| Crystal | Symmetry | Method | Result |
|---|---|---|---|
| orthorhombic Ni3Sn2 | No. 62 | r2SCAN | magnetization M 0.00 μ_B/atom |
| orthorhombic BaLaCuFeO5 | No. 25 | r²SCAN+U | volume 13.4 Å³ per atom |